Task: estimate the HSE06 ΔSCF on r²SCAN+rVV10 geometries result for a Si atom (in I2Si; bonded to 2 I, and to Si of the surface) of reacted SiI4 (split into I2Si (on Si) and 2 × I (on Si)) on bare Si(100), with buckled dimers (p(2×2)) (coverage 0.85 per nm²) (remark: its lab check passed, but had no case like this; other products may be lower).
Answer: core-level Si 2p3/2 binding energy (from the vacuum level of the adsorbate-free surface, calibrated to one measured line) 105.90 eV and core-level Si 2p3/2 binding-energy shift (relative to the substrate's own line) 1.61 eV

Task: estimate the PBEsol ΔSCF on r²SCAN+rVV10 geometries result for a surface Si atom (bonded to 4 O, and to O of the adsorbate; 1.5 Å below the adsorbate-free surface's top heavy atom) beside intact adsorbed benzaldehyde on dried a-SiO2 with strained, exposed Si atoms and 1.4 free OH groups per nm² (coverage 0.69 per nm²) (remark: its lab check passed, but had no case like this; one small patch, and a learned potential made the glass; the surface is metastable, as it has a lower form; at best metastable, as a reacted form is lower).
Answer: core-level Si 2p3/2 binding energy (from the vacuum level of the adsorbate-free surface, calibrated to one measured line) 109.08 eV and core-level Si 2p3/2 binding-energy shift (relative to the substrate's own line) 0.51 eV